Computed values

[r2SCAN+U] K2PbNi(NO2)6 (space group Fm-3): electrons per atom (filled shells, Ni 3d) = 8.3, band centre from the valence band top (filled shells, Ni 3d) = -3.66 eV, electrons per atom (filled shells, N 2p) = 2.5, band centre from the valence band top (filled shells, N 2p) = -7.78 eV, electrons per atom (filled shells, O 2p) = 4.4, band centre from the valence band top (filled shells, O 2p) = -4.79 eV
[r²SCAN] Au4Zn2Ga (space group Cmcm): electrons per atom (filled shells, Au 5d) = 9.7, band centre from the Fermi level (filled shells, Au 5d) = -4.88 eV, electrons per atom (filled shells, Zn 3d) = 10, band centre from the Fermi level (filled shells, Zn 3d) = -7.79 eV, electrons per atom (filled shells, Ga 4s) = 1.5, band centre from the Fermi level (filled shells, Ga 4s) = -6.36 eV
[r²SCAN] Y2TiIr4P3 (space group P-4m2): states at the Fermi level per eV per atom of its element (Y 4d) = 0.71, states at the Fermi level per eV per atom of its element (Ti 3d) = 1.44, states at the Fermi level per eV per atom of its element (Ir 5d) = 0.34, states at the Fermi level per eV per atom of its element (P 3p) = 0.26
[r²SCAN] SrCeF6 (space group Fm-3m): mean Bader basin volume (Sr) = 17.9 Å³, mean Bader basin volume (Ce) = 15.9 Å³, mean Bader basin volume (F) = 18.7 Å³